Formula; Space group; Case; expt.; Theory; Remark; Result
hexagonal Mg₄PBr₅(101̄0) surface; P6̄2m, #189; t_film = 20.4 Å; -; revPBE+D3(BJ); -; ionisation energy 5.74 eV
TiS; P-6m2; -; TiS (P63/mmc): formation enthalpy = -65 kcal/mol (298 K); r²SCAN+rVV10; doubtful: it includes the strain energy of another functional's geometry; heat of formation -1.73 eV/atom
hexagonal BaAlBO₃F₂; P6̄2c, #190; La-for-Ba substitution, 1 out of 6; -; GGA-PBEsol; -; "lattice constant a 4.867 Å; length of lattice vector c 9.298 Å; ⟨d⟩ from the doped site to its 12 NNs 2.807 Å; ΔV_atom/V_atom -0.853 %"
monoclinic La₂AlGaO₆; C2/m, #12; -; -; GGA-PBEsol; doubtful; orientationally averaged effective hole mass (harmonic average) 1.492 mₑ
TiPtSi; F-43m; (110) surface, 10.4 Å film; -; HSEsol; -; calculated Eg 0.54 eV
rhombohedral WSSe; R3m, #160; -; -; LDA; -; orientationally averaged effective hole mass (harmonic average) 0.693 mₑ
GaSb; -; (110) film, about 11 Å thick, with Bi for the outermost Sb; -; HSE06@PBE; -; ionisation energy 4.37 eV
PbWS4; I41/a; -; -; PET-MAD-S 1.6 (machine-learned potential); -; average volume per atom 25.4 Å³/atom
orthorhombic SnSi₃(010) surface; Fmm2, #42; 9.6 Å thick hydrogen-passivated film; -; GGA-PBE; -; calculated Eg 0.82 eV
tetragonal Hf₂ZrTiO₈; I4̄, #82; -; -; WC; -; electron band mass 2.92 mₑ
rhombohedral GaIn₃O₆; R3, #146; -; -; GGA-PBEsol; -; "D_calc 7.092 g/cm3; ⟨dNN⟩ 2.050 Å; lattice constant a 5.393 Å; length of lattice vector c 14.23 Å; mean bond length at the In site for 6-fold coordination 2.193 Å"
fct FePt(110) surface; -; t_film = 5.7 Å; -; GGA-PBEsol; doubtful: the k-mesh, or the interpolation on it, may be too coarse; "density of states within about 0.2 eV of the Fermi energy 1.015 states/eV per atom; DOS spin polarization near EF -49.19 %"
rhombohedral CoPd(112̄0) surface; R3̄m, #166; t_film = 7.9 Å; -; GGA-PBEsol; -; WF 4.66 eV
monoclinic Pt₃Ni₄(100) surface; C2/m, #12; t_film = 16.0 Å; -; MEAM (force field); -; surface energy 2.04 J/m^2
monoclinic HfNb₃Ti₂C₆(100) surface; C2/m, #12; t_film = 13.3 Å; -; LDA; -; calculated Eg 0.00 eV
β-Si₃N₄; -; Sb-for-Si substitution, 1 out of 12; -; GGA-PBE; doubtful; "net magnetic moment of the simulation cell (spin only) 0.500 μB; maximum local spin moment 0.089 μB"